We ran DFT (r2SCAN) on Ir1 Y3 (space group No. 62) and found that its volume is 27.2 Å³ per atom.
We ran DFT (r2SCAN) on Ag1 Te2 Y1 (space group No. 113) and found that its energy of formation is -1.09 eV per atom.